DFT results

Q: What does r2SCAN give for HfAl2SrO6 (P4/mmm, #123) (on the lattice of BaAl2HfO6) (remark: doubtful)?
A: The hole mass (harmonic mean over directions) is 0.888 m_e.

Q: What does mBJ give for wurtz-stannite SnCdLi2S4?
A: The hole mass (harmonic mean over directions) is 0.920 m_e.